Calculations on the point defect Vac_Ag^× in V2AgO6 (No. 2) (simulation box of 36 atoms) with DFT (PBEsol) yield an average outward displacement of the defect's nearest neighbors of 0.175 Å and a maximum change in position of a host atom of 0.254 Å.
With r2SCAN meta-GGA, we obtain for the point defect Sb_Sn (site 1 of 2) in Ba2AuSn3 (No. 69) (1/12 substitution) a cell length a of 9.645 Å, a unit-cell parameter b of 10.15 Å, a c-axis length of 16.59 Å, an average distance from the dopant site to its 3 nearest neighbors of 2.864 Å and a relative variation of the volume per atom of 0.021 %.
With v2-sregTM, we obtain for a (10-10) slab of nickel polonide (No. 194) (slab thickness = 3.6 Å) a workfunction of 4.11 eV.
Calculations on LiRuO3 (No. 62) with MACE-MPA-0 (machine-learned potential) yield a lowest Γ-point phonon frequency excluding acoustic modes (imaginary reported as negative) of 68.55 cm^-1.
Calculations on ordered ZrS0.5Se1.5 (No. 31) with rev-vdW-DF2 yield a formation energy of -1.45 eV atom⁻¹.
Calculations on a (100) slab of ordered NiGe0.25Si0.75 (No. 31) (slab thickness = 8.3 Å) with HSE06 hybrid DFT yield a DOS near E_F (about ±0.2 eV) of 0.293 states/eV per atom.
With HISS, we obtain for a (001) slab of Mg5ZnGa6 (No. 71) (slab thickness = 19.0 Å) a workfunction of 3.88 eV.
With MN15-L, we obtain for Zn substituting for B (next to 3 As and 1 P) in B4NP2As (Cm) (1 in 16) a DOS near E_F (about ±0.4 eV) of 0.041 states/eV per atom.